With HSE06+D3, we obtain for a two-dimensional (2D) nanosheet of TeAsI (P2₁/m, No. 11) (thickness of 3 layers) an electron affinity of 4.34 eV.

Calculations on the (11-20) surface of MgCd3STe3 (P3m1) (6.7 Å film) with mBEEF yield an electron affinity of 3.56 eV.

Calculations on a film, in (100) orientation, of Ca₂CuFeO₃S (thickness of about 8 Å, with substitution of the outermost Fe by Mn) with HSE06 hybrid DFT (remark: doubtful) yield an electron affinity of 2.94 eV.

Calculations on a Pb₂SnS₃(010) slab (Pmmn, No. 59) (t_film = 12.4 Å) with HSE06 hybrid DFT yield an electron affinity of 3.01 eV.

With r2SCAN meta-GGA, we obtain for the (101̄0) facet of sodium azide (NaN₃) (R3̄m, No. 166) (t_film = 5.3 Å) an electron affinity of 1.95 eV.

Calculations on a two-dimensional (2D) nanosheet of Li₂PdBr₆ (P3̄1m, No. 162) (thickness of 3 layers) with rVV10 yield an electron affinity of 6.04 eV.

With r2SCAN meta-GGA, we obtain for a (110) film of CaSnO3 (about 12 Å thick (on the ordered crystal's own axes), with Pb for the outermost Ca) an electron affinity of 3.45 eV.

Calculations on a FrCdI₃(001) slab (C2/m, No. 12) (t_film = 12.2 Å) with MS1 yield an electron affinity of 2.55 eV.

Calculations on a two-dimensional (2D) nanosheet of CuSe₂Cl (P2₁/c, No. 14) (1-layer-thick film) with r2SCAN+D3(BJ)-ATM yield an electron affinity of 4.73 eV.

With HSE06 hybrid DFT, we obtain for an ordered ZnS₀.₂₅Te₀.₇₅(100) slab (I4̄2m, No. 121) (t_film = 11.8 Å) an electron affinity of 3.41 eV.

With DFT (PBEsol), we obtain for a SrGeV₂O₈(100) slab (C2/m, No. 12) (t_film = 12.6 Å) an electron affinity of 5.32 eV.

Calculations on a two-dimensional (2D) nanosheet of lithium hafnium chloride (Li₂HfCl₆) (R3̄, No. 148) (1-layer-thick film) with r2SCAN+D3(BJ)-ATM yield an electron affinity of 3.75 eV.

Calculations on a Cs₃Ag₂Cl₃Br₂(100) slab (I4/mmm, No. 139) (t_film = 7.7 Å) with r2SCAN meta-GGA yield an electron affinity of 2.46 eV.

Calculations on a Sr₄BiBr₅(010) slab (C2/m, No. 12) (t_film = 9.2 Å) with HSE06 hybrid DFT yield an electron affinity of 2.58 eV.

With r2SCAN meta-GGA, we obtain for a CoPTe(100) slab (Pca2₁, No. 29) (t_film = 8.7 Å) an electron affinity of 4.69 eV.

Calculations on a two-dimensional (2D) nanosheet of SnI₂O₆F₂ with r2SCAN meta-GGA yield an electron affinity of 3.54 eV.